Simulation summary

[HSE06] RbBrCl2 (R-3m), -2% biaxial strain in the (0001) plane: electron effective mass = 0.99 m_e